Germanium-site gallium (Ga_Ge) in scheelite-type HfGeO4 was studied in the study of a defect (r2SCAN, along one configuration coordinate), where its defect's Huang-Rhys factor equals 21.8 and its room-temperature width of the acceptor's emission band equals 0.658 eV.
Within the study of a defect (r2SCAN, along one configuration coordinate), oxygen-site nitrogen (N_O) in cubic Y3ScO6 (Ia-3, cubic) is found to have a defect's Huang-Rhys factor of 17.4 and a room-temperature width of the acceptor's emission band of 0.607 eV.